First-principles data

Task: estimate the RPBE result for Al2Re (P-3m1).
Answer: min. optical phonon freq. at Γ (imag. as negative) 112.9 cm⁻¹

Q: What does PET-OMat-S (machine-learned potential) give for monoclinic Al2 In1 N4 Y1 (#6)?
A: The min. optical phonon freq. at Γ (imag. as negative) is 119.5 cm⁻¹.

Q: What does rev-vdW-DF2 give for h-BN (P63/mmc) (-1.5% uniaxial strain along [0001])?
A: The min. optical phonon freq. at Γ (imag. as negative) is 38.89 cm⁻¹.

Task: estimate the PBE result for orthorhombic ordered AlP0.5As0.25Sb0.25 (#25) (uniaxial strain ∥ [100]: +1%).
Answer: min. optical phonon freq. at Γ (imag. as negative) 72.18 cm⁻¹